Calculated properties

formula  space group  case  method  computed Eg [eV]
NbCo3  -  (0001)-oriented film, ca. 14 Å thick, outermost cobalt exchanged for copper  DFT-HSE06  0.00
ScGeTaO6  No. 102  (1 0 0) surface, 9.3 Å thick film  r2SCAN+D3(BJ)  3.18
NbIr  -  (001)-oriented film, ca. 10 Å thick, outermost niobium exchanged for vanadium  vdW-DF  0.00
MgZn2O3  -  (10-10) film, about 10 Å thick ({211} on the underlying cubic axes)  HSE06+D3(BJ)  1.06